DFT results

According to r²SCAN, Ga$_{3}$Cu$_{2}$Mg$_{4}$ in No. 12 has a shear modulus of 29.8 GPa, an E-modulus of 77.4 GPa, a lateral contraction ratio ν of 0.30, a D$_{calc}$ of 4.60 g cm⁻³, an incompressibility K of 61.3 GPa and an A$_{U}$ of 1.4.

According to r²SCAN, CaAu4Si in Cmcm has a Re ε$_{r}$ at 633 nm wavelength of -12 and an ε$_{2}$ at 633 nm of 15.

At the r2SCAN+rVV10 level, C4H4N2O3 in P21/c shows an avg. Bader vol. (C) of 5.6 Å3, an avg. Bader vol. (H) of 4.2 Å3, an avg. Bader vol. (O) of 18.3 Å3 and an avg. Bader vol. (N) of 13.1 Å3.

At the r²SCAN level, VTi$_{2}$Sb in No. 131 shows a Ti 3d contribution to N(E$_{F}$) in states per eV per Ti atom of 1.37, a V 3d contribution to N(E$_{F}$) in states per eV per V atom of 0.92, a Sb 5s contribution to N(E$_{F}$) in states per eV per Sb atom of 0.019 and a Sb 5p contribution to N(E$_{F}$) in states per eV per Sb atom of 0.12.

According to r2SCAN+U, BaFe(CO3)2 in P-1 has a heat of formation of -2.1 eV per atom.

According to r²SCAN, Al$_{3}$RhSr$_{2}$ in No. 194 has an intensity reflection coefficient at 450 nm of 50 %, an intensity reflection coefficient at 550 nm of 52 %, an intensity reflection coefficient at 633 nm of 49 % and an intensity reflection coefficient at 650 nm of 50 %.

According to r2SCAN+rVV10, ZrZnCl$_{6}$ in No. 163 has an electron eff. mass (ab plane) of 2.8 m₀ and an electron effective mass along c of 12 m₀.

According to r²SCAN, SnZn$_{3}$Rh$_{4}$ in No. 166 has a heat of formation of -0.5 eV per atom.

According to r²SCAN, Ta$_{3}$RuRb$_{2}$O$_{12}$ in No. 166 has a spin splitting between the valence band edges of 0.50 eV and a conduction band edge splitting ΔE$_{c}$ between spin channels of 0.33 eV.

According to r²SCAN, IrNi$_{4}$Ca in No. 65 has a logarithmic volume derivative of the magnetic moment of 3.62 and an incompressibility K of 141 GPa.

According to r²SCAN, Fe$_{2}$AsSe$_{3}$ in No. 6 has a g(E$_{F}$) of 0.064 per eV per atom.

According to r²SCAN, SnSe$_{5}$ in No. 12 has a r2SCAN-calculated gap in the absence of spin-orbit effects of 0.52 eV.

According to r2SCAN+rVV10, CdSnGeBr6 in P-31c has an avg. Bader vol. (Cd) of 17.0 Å3, an avg. Bader vol. (Sn) of 23.6 Å3, an avg. Bader vol. (Ge) of 17.4 Å3 and an avg. Bader vol. (Br) of 36.3 Å3.

At the r2SCAN+rVV10 level, Ag$_{4}$CaCl$_{6}$ in No. 8 shows an average electron effective mass of 0.37 m₀.

According to r²SCAN, Cd$_{2}$Si$_{2}$As$_{3}$P in No. 5 has an elastic modulus c$_{11}$ of 117 GPa, an elastic modulus c$_{12}$ of 56.0 GPa, an elastic modulus c$_{13}$ of 38.3 GPa, an elastic modulus c$_{22}$ of 111 GPa, an elastic modulus c$_{23}$ of 53.1 GPa and an elastic modulus c$_{33}$ of 124 GPa.

According to r²SCAN, CrCo$_{3}$N$_{4}$ in No. 121 has a perceptual lightness L* of 79, a colour parameter a* of -2, a colour coordinate b* of 1 and a CIELAB chroma C* of 2.